DFT results

single gas-phase pair of neutral S and Lu atoms, lowest-lying state found, central collision (b = 0), energy in the centre-of-mass frame
functional: scalar-relativistic MP2
remark: not checked against measurements; less sure, as one determinant describes the pair poorly
internuclear separation at closest approach for E = 100 eV: 1.039 Å

single gas-phase pair of neutral Nb and Sb atoms, lowest-lying state found, central collision (b = 0), energy in the centre-of-mass frame
functional: scalar-relativistic LDA
remark: not checked against measurements
internuclear separation at closest approach for E = 1000 eV: 0.701 Å
internuclear separation at closest approach for E = 3000 eV: 0.4997 Å

single gas-phase pair of neutral Ru and Re atoms, lowest-lying state found, central collision (b = 0), energy in the centre-of-mass frame
functional: scalar-relativistic MP2
remark: not checked against measurements; lacks spin-orbit coupling, which matters here; far from CCSD(T), as second order isn't enough
internuclear separation at closest approach for E = 10 eV: 1.512 Å

single gas-phase pair of neutral C and I atoms, lowest-lying state found, central collision (b = 0), energy in the centre-of-mass frame
functional: scalar-relativistic Hartree-Fock
remark: not checked against measurements
internuclear separation at closest approach for E = 1 eV: 1.678 Å
internuclear separation at closest approach for E = 3 eV: 1.577 Å
internuclear separation at closest approach for E = 10 eV: 1.398 Å
internuclear separation at closest approach for E = 30 eV: 1.187 Å
internuclear separation at closest approach for E = 100 eV: 0.909 Å
internuclear separation at closest approach for E = 300 eV: 0.659 Å

an isolated pair of neutral Na and In atoms, lowest electronic state found, head-on collision, by centre-of-mass energy
functional: scalar-relativistic LDA
remark: not checked against measurements
internuclear separation at closest approach for E = 1 eV: 2.101 Å
internuclear separation at closest approach for E = 3 eV: 1.871 Å
internuclear separation at closest approach for E = 10 eV: 1.539 Å
internuclear separation at closest approach for E = 30 eV: 1.258 Å
internuclear separation at closest approach for E = 100 eV: 0.987 Å
internuclear separation at closest approach for E = 300 eV: 0.739 Å

single gas-phase pair of neutral Ag and Lu atoms, lowest-lying state found, central collision (b = 0), energy in the centre-of-mass frame
functional: scalar-relativistic Hartree-Fock
remark: not checked against measurements
internuclear separation at closest approach for E = 1 eV: 2.279 Å
internuclear separation at closest approach for E = 3 eV: 2.067 Å
internuclear separation at closest approach for E = 10 eV: 1.751 Å
internuclear separation at closest approach for E = 30 eV: 1.473 Å
internuclear separation at closest approach for E = 100 eV: 1.188 Å
internuclear separation at closest approach for E = 300 eV: 0.949 Å

single gas-phase pair of neutral Si and Br atoms, lowest-lying state found, central collision (b = 0), energy in the centre-of-mass frame
functional: scalar-relativistic Hartree-Fock
remark: not checked against measurements
internuclear separation at closest approach for E = 1 eV: 1.744 Å
internuclear separation at closest approach for E = 3 eV: 1.664 Å
internuclear separation at closest approach for E = 10 eV: 1.501 Å
internuclear separation at closest approach for E = 30 eV: 1.283 Å
internuclear separation at closest approach for E = 100 eV: 0.986 Å
internuclear separation at closest approach for E = 300 eV: 0.724 Å

single gas-phase pair of neutral Co and Pt atoms, lowest-lying state found, central collision (b = 0), energy in the centre-of-mass frame
functional: scalar-relativistic MP2
remark: not checked against measurements; lacks spin-orbit coupling, which matters here
internuclear separation at closest approach for E = 30 eV: 1.310 Å
internuclear separation at closest approach for E = 100 eV: 1.076 Å

single gas-phase pair of neutral O and Ar atoms, lowest-lying state found, central collision (b = 0), energy in the centre-of-mass frame
functional: scalar-relativistic ωB97M-V
remark: not checked against measurements
internuclear separation at closest approach for E = 1 eV: 1.990 Å
internuclear separation at closest approach for E = 3 eV: 1.409 Å
internuclear separation at closest approach for E = 10 eV: 1.153 Å
internuclear separation at closest approach for E = 30 eV: 0.956 Å
internuclear separation at closest approach for E = 100 eV: 0.748 Å
internuclear separation at closest approach for E = 300 eV: 0.555 Å

single gas-phase pair of neutral Sn and Au atoms, lowest-lying state found, central collision (b = 0), energy in the centre-of-mass frame
functional: scalar-relativistic Hartree-Fock
remark: not checked against measurements
internuclear separation at closest approach for E = 1000 eV: 0.764 Å
internuclear separation at closest approach for E = 3000 eV: 0.562 Å

single gas-phase pair of neutral He and Os atoms, lowest-lying state found, central collision (b = 0), energy in the centre-of-mass frame
functional: scalar-relativistic MP2
remark: not checked against measurements; lacks spin-orbit coupling, which matters here
internuclear separation at closest approach for E = 1 eV: 1.888 Å
internuclear separation at closest approach for E = 3 eV: 1.390 Å
internuclear separation at closest approach for E = 10 eV: 1.107 Å
internuclear separation at closest approach for E = 30 eV: 0.893 Å
internuclear separation at closest approach for E = 100 eV: 0.661 Å

single gas-phase pair of neutral Ne and Y atoms, lowest-lying state found, central collision (b = 0), energy in the centre-of-mass frame
functional: scalar-relativistic MP2
remark: not checked against measurements
internuclear separation at closest approach for E = 3000 eV: 0.3032 Å